First-principles data

Task: estimate the GFN1-xTB (tight binding) result for ordered Sn0.4Ge0.2Si0.4 [No. 166] (+1.6% isotropic strain within the (0001) plane).
Answer: E_strained − E_unstrained 3.740 meV atom⁻¹ and average in-plane normal stress (+ tensile, − compressive) 1.454 GPa

Task: estimate the DFT-PBEsol result for YAgSe2 [No. 12] (+0.5% isotropic strain within the (010) plane).
Answer: E_strained − E_unstrained 0.309 meV atom⁻¹ and average in-plane normal stress (+ tensile, − compressive) 0.396 GPa

Q: What does r2SCAN+rVV10 give for ScIn2N3 [No. 164] (-0.75% isotropic strain within the (0001) plane)?
A: The E_strained − E_unstrained is 2.140 meV atom⁻¹ and the average in-plane normal stress (+ tensile, − compressive) is -3.427 GPa.

Task: estimate the DFT-PBEsol result for ordered BeCd0.5Zn1.5Te3 [No. 156] (under +1.5% shear between [1-100] and [11-20]).
Answer: E_strained − E_unstrained 0.497 meV atom⁻¹ and stress in shear 0.395 GPa

Q: What does DFT-r2SCAN give for ordered Rb0.5K0.5BrF [No. 63] ((100) in-plane biaxial strain of +3%, no out-of-plane cell relaxation)?
A: The E_strained − E_unstrained is 8.070 meV atom⁻¹ and the average in-plane normal stress (+ tensile, − compressive) is 1.531 GPa.

Task: estimate the PET-OMAD-S (machine-learned potential) result for Mg6Ga3Si2Ge [C2] (-2.4% biaxial strain in the (001) plane, other dimensions held).
Answer: E_strained − E_unstrained 10.70 meV atom⁻¹ and average in-plane normal stress (+ tensile, − compressive) -3.953 GPa

Q: What does PET-MAD-S 1.6 (machine-learned potential) give for Mg2ZnO3 [No. 139] (+1.2% axial strain in the [110] direction)?
A: The E_strained − E_unstrained is 0.940 meV atom⁻¹ and the uniaxial stress (tension positive) is 2.606 GPa.

Q: What does DFT-PBEsol give for GaAl2N3 [P3m1] (-3% uniaxial strain along [0001])?
A: The E_strained − E_unstrained is 12.41 meV atom⁻¹ and the uniaxial stress (tension positive) is -11.91 GPa.